First-principles data

When a top Zr atom (originally bonded to 6 F) carrying 4 hfac (the surface has 4 F fewer) on β-ZrF4(100) surface (simulation cell with a 1.54 nm² cross-section parallel to the surface) is calculated with r²SCAN+rVV10 (remark: a state may be metastable; crowded by its periodic images), the Bader charge of the Zr atom is 2.80 e, the total Bader charge of the ligands is -2.71 e, the outward displacement of the Zr atom is 3.96 Å, the length of the Zr atom's shortest bond to the surface is 2.14 Å and the number of the Zr atom's remaining bonds to the surface is 1.

We ran r²SCAN+rVV10 on a top Zr atom (originally bonded to 6 F) carrying 4 NH2 (the surface has 4 F fewer) on β-ZrF4(100) (1.54 nm² cell) (remark: a state may be metastable) and found that its Bader charge of the Zr atom is 2.66 e, its total Bader charge of the ligands is -2.23 e, its outward displacement of the Zr atom is 0.08 Å, its length of the Zr atom's shortest bond to the surface is 2.10 Å and its number of the Zr atom's remaining bonds to the surface is 2.

When a top Zr atom (originally bonded to already come out onto the surface, 6.4 Å from its site, and has 6 F) carrying 2 NMe2 (the surface has 2 F fewer) on fluorinated monoclinic ZrO2(-111), with 18.0 F per nm² (in a rebuilt form of the surface, 1.33 nm² cell) is calculated with r²SCAN+rVV10 (remark: includes a rearrangement of the surface; the surface has many rebuilt forms, and lower ones may exist; the surface is metastable, as it has a lower form), the Bader charge of the Zr atom is 2.52 e, the total Bader charge of the ligands is -0.86 e, the outward displacement of the Zr atom is -0.52 Å, the length of the Zr atom's shortest bond to the surface is 2.18 Å and the number of the Zr atom's remaining bonds to the surface is 4.